1. bilayer of H-MoSTe (Te-Mo-S from the bottom) on H-MoSTe (S-Mo-Te from the bottom) in AbA BaB stacking, stacking listed bottom to top, anions in uppercase: optB86b-vdW (remark: not checked against measurements) interlayer shear mode of rigid layers 21.2 cm-1, interlayer breathing mode of rigid layers 29.8 cm-1